Calculated properties

According to transition-state theory on optB88-vdW//r2SCAN+rVV10, tricarbonyl(trimethylenemethane)ruthenium adsorbed on a full inhibitor layer of ethanol (bound by EtOH → C2H5O* + ½ H2; 4.7 per nm²), less one molecule per cell, on bare Cu(111) (1.48 nm² cell, gas at 10 Pa) (remark: not checked against measurements; the inhibitors move aside, over an unknown barrier; with estimated vibrations) has a log10 of the equilibrium fractional coverage by the intact molecule, ignoring reactions (250 °C) of -7.2. At the transition-state theory on rev-vdW-DF2//r2SCAN+rVV10 level, Mo(CO)6 adsorbed on amorphous Si3N4 with 4.3 NH2 and 4.3 NH per nm² (1.16 nm² cell, gas at 10 Pa) (remark: not checked against measurements; one patch of a glass that a learned potential made; the slab has a lower form) shows a log10 of the equilibrium fractional coverage by the intact molecule, ignoring reactions (250 °C) of -9.8. At the transition-state theory on r2SCAN+rVV10 level, Mo(CO)6 adsorbed on a full inhibitor layer of isopropanol (bound by iPrOH → C3H7O* + ½ H2; 4.0 per nm²), less one molecule per cell, on clean W(110) (1.48 nm² surface unit cell, gas-phase pressure of 10 Pa) (remark: not checked against measurements; it binds more strongly between the inhibitors; with estimated vibrations) shows a log10 of the equilibrium fractional coverage by the intact molecule, ignoring reactions (250 °C) of -10.8. At the transition-state theory on ωB97M-V//r2SCAN+rVV10 level, Mo(CO)6 adsorbed on a full inhibitor layer of butylamine (bound by BuNH2 + OH* → C4H10N* + H2O; 3.6 per nm²) on a-Al2O3 with an OH site density of 7.2 sites/nm² (1.11 nm² surface unit cell, gas-phase pressure of 10 Pa) (remark: not checked against measurements; one patch of a glass that a learned potential made; the slab has a lower form; with estimated vibrations) shows a log10 of the equilibrium fractional coverage by the intact molecule, ignoring reactions (250 °C) of -7.3. According to transition-state theory on HSE06-D3(BJ)//r2SCAN+rVV10, bis(ethylcyclopentadienyl)ruthenium adsorbed on a full inhibitor layer of aniline (bound by aniline + OH* → C6H6N* + H2O; 2.3 per nm²), less one molecule per cell, on hydroxylated monoclinic ZrO2(-111), with 4.5 bridging OH per nm² (1.33 nm² cell, gas at 10 Pa) (remark: not checked against measurements; with estimated vibrations) has a log10 of the equilibrium fractional coverage by the intact molecule, ignoring reactions (250 °C) of -1.3. According to transition-state theory on r2SCAN+rVV10, tricarbonyl(trimethylenemethane)ruthenium adsorbed on a full inhibitor layer of bis(dimethylamino)dimethylsilane (bound by SiMe2(NMe2)2 → SiC6H17N2* + ½ H2; 2.0 per nm²) on clean Mo(110) (1.54 nm² surface unit cell, gas-phase pressure of 10 Pa) (remark: not checked against measurements; it binds more strongly between the inhibitors; with estimated vibrations) has a log10 of the equilibrium fractional coverage by the intact molecule, ignoring reactions (250 °C) of -9.8. At the transition-state theory on optB88-vdW//r2SCAN+rVV10 level, MoCl5 adsorbed on a full inhibitor layer of trimethoxy(propyl)silane (bound by Si(nPr)(OMe)3 + H* → SiC5H13O2* + CH4O; 1.8 per nm²) on TiN(111) with θ(O) = 1 at the next N sites and θ(H) = 1/3 on top of the O (1.62 nm² surface unit cell, gas-phase pressure of 10 Pa) (remark: not checked against measurements; each molecule is taken to wait as the bound ion; the adsorbed precursor is ionized, so this holds only at about one per cell; with estimated vibrations) shows a log10 of the equilibrium fractional coverage by the intact molecule, ignoring reactions (400 °C) of -0.4. At the transition-state theory on optB88-vdW//r2SCAN+rVV10 level, H2O adsorbed on a full inhibitor layer of ethanol (bound by EtOH + OH* → C2H5O* + H2O; 5.9 per nm²) on a-HfO2 with an OH site density of 6.7 sites/nm² (1.19 nm² surface unit cell, gas-phase pressure of 10 Pa) (remark: r2SCAN+rVV10 missed its lab check on layers' densities and losses; one patch of a glass that a learned potential made; the reference surface relaxed to a lower form) shows a log10 of the equilibrium fractional coverage by the intact molecule, ignoring reactions (250 °C) of -2.6. According to transition-state theory on r2SCAN+rVV10, MoOF4 adsorbed on model SiOCH: methylated a-SiO2, 2.8 Si-CH3 nm⁻², 1.4 OH nm⁻² (1.45 nm² surface unit cell, gas-phase pressure of 10 Pa) (remark: not checked against measurements; one patch of a glass that a learned potential made; the slab may have a lower form) has a log10 of the equilibrium fractional coverage by the intact molecule, ignoring reactions (250 °C) of -5.1. At the transition-state theory on optB88-vdW//r2SCAN+rVV10 level, RuO4 adsorbed on a full inhibitor layer of thiophene (bound by thiophene → C4H4S*; 2.5 per nm²), less one molecule per cell, on bare Ru(0001) (1.57 nm² cell, gas at 10 Pa) (remark: not checked against measurements; with estimated vibrations) shows a log10 of the equilibrium fractional coverage by the intact molecule, ignoring reactions (250 °C) of 0.0. At the transition-state theory on HSE06-D3(BJ)//r2SCAN+rVV10 level, (1,3-cyclohexadiene)(p-cymene)ruthenium adsorbed on Cu2O(100) with 5.6 bridging OH per nm² (a model of copper's native oxide) (1.43 nm² cell, gas at 10 Pa) (remark: not checked against measurements; crowded by its periodic images) shows a log10 of the equilibrium fractional coverage by the intact molecule, ignoring reactions (250 °C) of -1.3. According to transition-state theory on rev-vdW-DF2//r2SCAN+rVV10, bis(ethylcyclopentadienyl)ruthenium adsorbed on a-TiO2 with an OH site density of 4.1 sites/nm² (1.46 nm² surface unit cell, gas-phase pressure of 10 Pa) (remark: not checked against measurements; one patch of a glass that a learned potential made) has a log10 of the equilibrium fractional coverage by the intact molecule, ignoring reactions (250 °C) of -4.0. According to transition-state theory on rev-vdW-DF2//r2SCAN+rVV10, MoO2Cl2 adsorbed on Cl-capped silicon (100)-(2×1) surface, one Cl on each atom of the dimers (1.18 nm² surface unit cell, gas-phase pressure of 10 Pa) (remark: not checked against measurements) has a log10 of the equilibrium fractional coverage by the intact molecule, ignoring reactions (250 °C) of -10.6. According to transition-state theory on rev-vdW-DF2//r2SCAN+rVV10, MoCl5 adsorbed on a full inhibitor layer of aniline (bound by aniline + OH* → C6H6N* + H2O; 2.7 per nm²), less one molecule per cell, on amorphous MoO3 with 4.1 OH per nm² (a model of molybdenum's native oxide) (1.46 nm² cell, gas at 10 Pa) (remark: not checked against measurements; one patch of a glass that a learned potential made; with estimated vibrations) has a log10 of the equilibrium fractional coverage by the intact molecule, ignoring reactions (400 °C) of -2.0.